Compound & Symmetry & System & Method & Result \\
\hline
trigonal Ni$_2$Al$_3$ & P$\bar{3}$m1, trigonal & vacancy-assisted iron migration, substituting for Ni, as a complex with a vacant Ni site & optB86b-vdW on r2SCAN geometries & magnetic moment of Fe in the lowest-energy state 0 μ_B \\
trigonal ditantalum carbide & P$\bar{3}$m1, trigonal & vacancy-assisted iron migration, substituting for Ta, as a complex with a vacant Ta site & RPBE on r2SCAN geometries & magnetic moment of Fe in the lowest-energy state 2.21 μ_B \\
PtAl2 & Fm-3m & Fe on Pt's site & RPBE on r2SCAN geometries & local magnetic moment on Fe 1.20 μ_B \\
hexagonal hafnium metal & P6$_3$/mmc, hexagonal & Fe$_{i}$ diffusion & DFT (r2SCAN) & local magnetic moment on Fe in the transition state 0 μ_B; relaxation volume at the saddle point 13.7 Å3; minimum Fe-Hf distance at the transition state 2.19 angstrom \\
cubic IrAl & Pm$\bar{3}$m, cubic & substitutional iron on the iridium site & PBEsol on r2SCAN geometries & local magnetic moment on Fe 0 μ_B \\
tetragonal dititanium nitride & P4$_2$/mnm, tetragonal & vacancy-assisted iron migration, substituting for Ti, as a complex with a vacant Ti site & PBEsol on r2SCAN geometries & magnetic moment of Fe in the lowest-energy state 0.91 μ_B \\